DFT results

r2SCAN+rVV10 predicts that cubic MgPd(110)/monoclinic arsenic triselenide (010) has a shortest distance across the interface of 2.48 angstrom and an interfacial dipole of -0.671 eV. r2SCAN+rVV10 gives P63/m Nb3Se4(10-10) on R-3m As(0001) an interface separation energy of 0.922 J/m², a shortest distance across the interface of 2.62 angstrom and a contact potential across the interface of -0.843 eV. r2SCAN+rVV10 with HSE06 band edges predicts that indium(101)/1L-WSi2N4 (remark: this method failed a lab check: a barrier's change between two contacts, against spectra) has an electron Schottky barrier of 0.772 eV and a hole Schottky barrier of 1.92 eV. r²SCAN gives YRh3Si2 (Imma) a volume of 16 Å³/atom. r²SCAN predicts that PbBi (P-6m2, hexagonal) has a G-modulus of 10 GPa and a modulus of elasticity of 28 GPa. r2SCAN+rVV10 with HSE06 band edges gives Pnma YAlO3(110) on Pnma BaCO3(100) a valence band offset of the film with respect to the substrate of 0.795 eV and a conduction band offset of the film with respect to the substrate of 1.89 eV. r²SCAN gives a CrRu electrode on amorphous hafnium silicate (remark: a learned potential made the glass; this method failed a lab check: effective work function on HfO₂) an eWF of 4.32 eV. HSE06 with spin–orbit coupling gives gallium arsenide/Al0.8125Ga0.1875As0.875Sb0.125, strained to GaAs (001) a conduction band offset of the second layer with respect to the first layer of 0.115 eV, a valence band offset of the first layer with respect to the second layer of 0.204 eV, a computed band gap E_g of the first layer of 1.30 eV and a computed band gap E_g of the second layer of 1.62 eV.